When InCoF6 (R-3) is calculated with r2SCAN+rVV10, the maximum local spin moment is 3.212 μ_B.
When half-Heusler ErAuSn is calculated with HSE06, the maximum local spin moment is 3.019 μ_B, the N(E) within ~0.2 eV of EF is 0.032 states/eV per atom and the spin polarisation in the vicinity of the Fermi level is 4.64 %.
When GeCr2VSe4S2 (P1) is calculated with HSE06, the maximum local spin moment is 3.048 μ_B.
When a neutral Al antisite on the Sb site (site 2 of 2) in Al4PAsSb2 (R3m) (32-atom host supercell) is calculated with WC, the maximum local spin moment is 0.000 μ_B.